Simulation summary

Crystal; Symmetry; Case; Theory; Remark; Work function Φ [eV]
Al3Ti; I4/mmm; free-standing [100] NW (diameter 1.29 nm), D0_22, 32-atom repeat unit (Al24Ti8); RPBE on rescaled r2SCAN geometries; this method missed its lab check on elements' work functions; 3.86